Simulation summary

PET-MAD-S 1.6 (machine-learned potential) run on magnesium germanium nitride (MgGeN2) (space group R3m), (11-20) face, 4.8 Å slab finished: surface energy σ = 1.50 J/m^2
DFT (PBE) run on thallium tetrachlorozincate (Tl2ZnCl4) (space group P21) finished: D_calc = 4.563 g/cc, mean NN distance = 2.553 Å, unit-cell parameter a = 7.187 Å, lattice parameter b = 7.326 Å, length of lattice vector c = 9.006 Å, angle β between the conventional lattice vectors a and c = 109.0 degrees
DFT (PBE) run on dicesium oxide (Cs2O) (space group R-3m), (11-20) face, 8.5 Å slab finished: mean NN distance = 2.664 Å, distance between the top and bottom atomic planes of the slab = 6.874 Å, minimum distance between any two atoms = 2.607 Å
DFT (PBE) run on trisilver arsenide (Ag3As) (space group P63/mmc), (0001) face, 9.6 Å slab finished: electron work function = 4.49 eV
DFT (PBE) run on cassiterite (tin(IV) oxide), (100) face, 12.1 Å slab finished: surface energy σ = 1.08 J/m^2
DFT (PBE) run on Ir2PtNiSi4 (space group Pm) finished: formation energy from the elements = -0.66 eV per atom
DFT (PBEsol) run on Co2GeS2Se (space group P21), (001) surface, 16.6 Å film finished: computed minimum direct band gap = 0.293 eV
DFT (PBEsol) run on ordered InP0.6As0.2Sb0.2 (11-20) (space group R3m), 8.7 Å slab finished: electron affinity (EA) = 3.92 eV
DFT (PBEsol) run on TiNbW2Al12 (space group I4/mmm), neutral Nb-on-W antisite, 32-atom cell, from the pure elements finished: ΔE_f = -1.23 eV
DFT (PBE) run on TaNbP2 (space group Cm) finished: unit-cell parameter a = 11.91 Å, lattice parameter b = 3.341 Å, length of lattice vector c = 6.681 Å, D_calc = 8.740 g/cc, mean NN distance = 2.538 Å, angle β between the conventional lattice vectors a and c = 106.3 degrees
r2SCAN meta-GGA run on Al2MnCu (space group P4/mmm) finished: DOS within ~0.2 eV of E_F = 0.387 states/eV per atom, ⟨v_F⟩ = 5.334 10⁵ m/s, spin polarization P close to the Fermi level = -9.04 %, max. atomic spin moment m_s = 2.789 Bohr magnetons
DFT-LDA run on ordered Zr0.75Ti0.25GeSi (space group C222) finished: DOS within ~0.4 eV of E_F = 0.355 states/eV per atom
DFT (PBE) run on BiInO3 (space group R32) finished: formation energy from the elements = -1.33 eV per atom
DFT (PBEsol) run on SrH2 (space group Fm-3m), (111) surface, 6.8 Å film finished: electron affinity (EA) = 2.35 eV
PBE+D3(BJ) run on ordered In0.5Ga0.5S0.5Se0.5 (space group R3m) finished: bulk elastic modulus = 30 GPa
HSE06@PBE run on monoclinic hafnium(IV) oxide (001) (space group P21/c), 7.8 Å slab finished: electron affinity (EA) = 2.38 eV [experiment: HfO2 (phase not stated): electron affinity = 2.5 eV]
DFT (PBE) run on HfTiNbN3 (010) (space group Imm2), 4.4 Å slab (remark: doubtful: it includes the strain energy of another functional's geometry) finished: surface energy σ = 1.20 J/m^2
DFT (PBEsol) run on ordered Ge0.25Si0.75 (space group P3m1), neutral antisite silicon on the germanium sublattice (Si_Ge) (site 3 of 3), 48-atom simulation cell finished: average displacement of first-nearest-neighbor atoms away from the defect site = -0.032 Å, max. displacement of host atoms = 0.043 Å
DFT (PBEsol) run on Zn3SeTe2 (space group Imm2) finished: volume per atom = 26.0 A^3/atom
DFT (PBEsol) run on PbSi5 (space group P3m1) finished: unit-cell parameter a = 3.988 Å, length of lattice vector c = 9.895 Å
DFT (PBEsol) run on Sc2CO (space group R-3m) finished: DOS within ~0.2 eV of E_F = 0.092 states/eV per atom
DFT (PBE) run on NiAs-type BiNi (space group P63/mmc), (10-10) surface, 3.6 Å film finished: DOS within ~0.2 eV of E_F = 1.321 states/eV per atom
SCAN run on ScGe2NbO8 (space group I-4), neutral Nb-on-Ge antisite (site 2 of 2), 24-atom cell finished: total magnetization of the cell = 1 Bohr magnetons, max. atomic spin moment m_s = 0.448 Bohr magnetons
DFT (PBEsol) run on ordered NiGe0.5Si0.5 (space group P21) finished: volume per atom = 11.9 A^3/atom